According to rev-vdW-DF2, cyclo[C(CH)CH(O)CHCCCH](ads) → CHCCHCCCHCHO(ads) on Ru(10-11) has a C–C distance at the transition state (breaking bond) of 2.02 Å, a magnitude of the imaginary vibrational wavenumber at the saddle point, slab kept rigid of 432 cm^-1, a net Bader charge on the adsorbate in the activated complex of -1.46 e and a zero-point energy correction to the forward activation energy of -0.10 eV.
According to rev-vdW-DF2, CHCHO* dissociation into HCO* and CH* on Mo(110) has a C–C distance at the transition state (breaking bond) of 1.96 Å, a magnitude of the imaginary vibrational wavenumber at the saddle point, slab kept rigid of 369 cm^-1, a net Bader charge on the adsorbate in the activated complex of -1.61 e and a zero-point energy correction to the forward activation energy of -0.09 eV.
At the rev-vdW-DF2 level, loss of a C atom from CH2C* to the Ir(211) surface, leaving CH2* + C* shows a C–C distance at the transition state (breaking bond) of 2.39 Å, a magnitude of the imaginary vibrational wavenumber at the saddle point, slab kept rigid of 210 cm^-1, a net Bader charge on the adsorbate in the activated complex of -0.51 e and a zero-point energy correction to the forward activation energy of -0.10 eV.
At the rev-vdW-DF2 level, CHCCCH2CHCO* dissociation into CHCH2CCCH* and CO* on Rh(211) shows a C–C distance at the transition state (breaking bond) of 1.78 Å, a magnitude of the imaginary vibrational wavenumber at the saddle point, slab kept rigid of 406 cm^-1, a net Bader charge on the adsorbate in the activated complex of -0.73 e and a zero-point energy correction to the forward activation energy of -0.06 eV.